Computed values

Ge3Si5 [No. 121], N-for-Ge substitution (site 1 of 2), substituted fraction x = 1/12 | r2SCAN | lattice parameter a 5.466 Å | c lattice constant 10.76 Å | mean dopant–neighbour distance over the 4 closest atoms 2.018 Å | lattice volume change on a per-atom basis -4.351 %
Ti5Ru6As [No. 71] | MACE-MPA-0 (machine-learned potential) | min. optical phonon freq. at Γ (imag. as negative) 128.0 cm-1
LaMnSbO6 [P312] | HISS | net spin moment 0.33 Bohr magnetons per atom
Ca4PBr5(010) surface [No. 12], d_slab = 4.2 Å | MGGAC | ionisation energy 5.04 eV